{"compound": "BaO6PbZr2", "space_group": "Pmm2", "system": "-0.8% uniaxial strain along [001]", "method": "PBE", "strain energy [meV atom⁻¹]": 0.473, "uniaxial stress (tension positive) [GPa]": -1.278}
{"compound": "AlInS3", "space_group": "P63/mmc", "system": "+0.5% uniaxial strain along [11-20]", "method": "SevenNet-l3i5 (machine-learned potential)", "strain energy [meV atom⁻¹]": 0.087, "uniaxial stress (tension positive) [GPa]": 0.263}
{"compound": "ordered Mg0.25Zn0.75O", "space_group": "P3m1", "system": "+2.4% biaxial strain in the (11-20) plane", "method": "rigid-ion Morse (force field)", "strain energy [meV atom⁻¹]": 6.850, "mean biaxial stress (tension positive) [GPa]": 4.095}
{"compound": "ordered Sn0.125Si0.375Ge0.5", "space_group": "Pmm2", "system": "-1.5% biaxial strain in the (001) plane", "method": "PBEsol", "strain energy [meV atom⁻¹]": 4.480, "mean biaxial stress (tension positive) [GPa]": -2.062}
{"compound": "AgCl2Li", "space_group": "R-3m", "system": "+0.8% uniaxial strain along [1-100]", "method": "PBEsol", "strain energy [meV atom⁻¹]": 0.081, "uniaxial stress (tension positive) [GPa]": 0.233}
{"compound": "AlAs2Ga2Sb", "space_group": "Cm", "system": "-1.5% uniaxial strain along [001]", "method": "PET-OMAD-S+D3(BJ) (machine-learned potential)", "strain energy [meV atom⁻¹]": 0.994, "uniaxial stress (tension positive) [GPa]": -0.883}
{"compound": "ordered Mg0.4Zn0.6O", "space_group": "R3m", "system": "-2% biaxial strain in the (10-10) plane", "method": "MACE-MPA-0 (machine-learned potential)", "strain energy [meV atom⁻¹]": 5.863, "mean biaxial stress (tension positive) [GPa]": -3.771}
{"compound": "Pt5AgCu3Al3", "space_group": "P2/m", "system": "-3% biaxial strain in the (100) plane", "method": "EAM (force field)", "remark": "doubtful: it relaxed to a cell whose proportions differ from the given one's by over 8%", "strain energy [meV atom⁻¹]": 18.37, "mean biaxial stress (tension positive) [GPa]": -6.856}
{"compound": "coloradoite (mercury telluride)", "system": "+1.6% uniaxial strain along [110], other dimensions held", "method": "LDA", "strain energy [meV atom⁻¹]": 1.871, "uniaxial stress (tension positive) [GPa]": 1.082}
{"compound": "Al3AsSb2", "space_group": "P3m1", "system": "+1.5% biaxial strain in the (11-20) plane", "method": "r2SCAN", "remark": "doubtful: it includes the strain energy of another functional's geometry", "strain energy [meV atom⁻¹]": 10.54}
{"compound": "Ru5Si3", "space_group": "Pbam", "system": "+2.4% uniaxial strain along [001], other dimensions held", "method": "LDA", "strain energy [meV atom⁻¹]": 10.37, "uniaxial stress (tension positive) [GPa]": 10.73}
{"compound": "CaH4O4Zn", "system": "sheet, +0.5% biaxial strain in its plane", "method": "rev-vdW-DF2", "strain energy [meV atom⁻¹]": 0.225, "mean in-plane stress (σ_xx + σ_yy)/2 (negative in compression) [N/m]": 0.355}
{"compound": "SSeW", "system": "sheet, +2.4% biaxial strain in its plane", "method": "PBE", "strain energy [meV atom⁻¹]": 17.09, "mean in-plane stress (σ_xx + σ_yy)/2 (negative in compression) [N/m]": 3.566}
{"compound": "AlB5N6", "space_group": "P3m1", "system": "+2% uniaxial strain along [1-100], other dimensions held", "method": "GFN1-xTB (tight binding)", "strain energy [meV atom⁻¹]": 5.343, "uniaxial stress (tension positive) [GPa]": 12.41}
{"compound": "ordered Sn0.125Si0.875", "space_group": "P-43m", "system": "+1% biaxial strain in the (001) plane, other dimensions held", "method": "PBE", "strain energy [meV atom⁻¹]": 2.479, "mean biaxial stress (tension positive) [GPa]": 1.772}
{"compound": "AsGa2InSb2", "space_group": "I-4m2", "system": "+1.5% shear strain between [001] and [110]", "method": "PBEsol", "remark": "doubtful", "strain energy [meV atom⁻¹]": 0.447}
{"compound": "AlGa5Sb6", "space_group": "P3m1", "system": "+0.75% biaxial strain in the (11-20) plane", "method": "PET-OMAD-S+D3(BJ) (machine-learned potential)", "strain energy [meV atom⁻¹]": 1.055, "mean biaxial stress (tension positive) [GPa]": 0.797}
{"compound": "InI3", "space_group": "P21/c", "system": "+3% biaxial strain in the (001) plane, other dimensions held", "method": "rev-vdW-DF2", "strain energy [meV atom⁻¹]": 3.963, "mean biaxial stress (tension positive) [GPa]": 0.447}
{"compound": "ordered AlP0.5As0.5", "space_group": "P-4m2", "system": "+4.5% shear strain between [100] and [001]", "method": "WC", "strain energy [meV atom⁻¹]": 7.534, "shear component of the stress tensor [GPa]": 2.478}
{"compound": "Hf2N2S", "space_group": "P63/mmc", "system": "-1.5% biaxial strain in the (0001) plane", "method": "PET-OMat-S (machine-learned potential)", "strain energy [meV atom⁻¹]": 8.212, "mean biaxial stress (tension positive) [GPa]": -6.290}
{"compound": "alpha-germanium telluride", "space_group": "R3m", "system": "+1.5% biaxial strain in the (0001) plane", "method": "PBEsol", "strain energy [meV atom⁻¹]": 3.472, "mean biaxial stress (tension positive) [GPa]": 1.444}
{"compound": "NiCoO2", "space_group": "R-3m", "system": "+0.75% biaxial strain in the (0001) plane", "method": "MACE-MPA-0 (machine-learned potential)", "strain energy [meV atom⁻¹]": 0.806, "mean biaxial stress (tension positive) [GPa]": 1.578}
{"compound": "ordered Cd0.5Hg0.5Te", "space_group": "P3m1", "system": "+1.5% biaxial strain in the (0001) plane, other dimensions held", "method": "LDA", "strain energy [meV atom⁻¹]": 4.773, "mean biaxial stress (tension positive) [GPa]": 1.457}
{"compound": "GeSi5", "space_group": "C2/m", "system": "+3.6% biaxial strain in the (100) plane, other dimensions held", "method": "PBEsol", "strain energy [meV atom⁻¹]": 32.35, "mean biaxial stress (tension positive) [GPa]": 6.578}
{"compound": "CIrS4", "space_group": "P21/c", "system": "+0.75% uniaxial strain along [100]", "method": "PET-MAD-S 1.6 (machine-learned potential)", "strain energy [meV atom⁻¹]": 0.343, "uniaxial stress (tension positive) [GPa]": 0.841}
{"compound": "Mo3N6Nb2Ti", "space_group": "P3m1", "system": "+2.25% shear strain between [11-20] and [1-100]", "method": "PET-OMat-S (machine-learned potential)", "strain energy [meV atom⁻¹]": 2.391, "shear component of the stress tensor [GPa]": 3.297}
{"compound": "Cd2SeTe2Zn", "space_group": "P3m1", "system": "-1.6% biaxial strain in the (10-10) plane", "method": "PBE", "remark": "doubtful: it includes the strain energy of another functional's geometry", "strain energy [meV atom⁻¹]": 10.19}
{"compound": "GeSb2Se2Te2", "system": "sheet, +3.6% biaxial strain in its plane", "method": "PBE", "strain energy [meV atom⁻¹]": 18.11, "mean in-plane stress (σ_xx + σ_yy)/2 (negative in compression) [N/m]": 3.397}
{"compound": "ordered Hf0.25Ti0.75N", "space_group": "P4/mmm", "system": "-1% biaxial strain in the (001) plane", "method": "GFN1-xTB (tight binding)", "strain energy [meV atom⁻¹]": 2.705, "mean biaxial stress (tension positive) [GPa]": -4.964}
{"compound": "FeTaP2I2", "space_group": "P-6m2", "system": "+1.6% biaxial strain in the (0001) plane, other dimensions held", "method": "PBE+D3(BJ)", "remark": "doubtful", "strain energy [meV atom⁻¹]": 5.098}
{"compound": "PbSnTe2", "space_group": "Pmma", "system": "+0.5% biaxial strain in the (001) plane", "method": "r2SCAN", "strain energy [meV atom⁻¹]": 0.333, "mean biaxial stress (tension positive) [GPa]": 0.331}
{"compound": "O6PtSr2Te", "space_group": "I4/m", "system": "+1.5% biaxial strain in the (100) plane", "method": "PBE", "strain energy [meV atom⁻¹]": 3.747, "mean biaxial stress (tension positive) [GPa]": 2.987}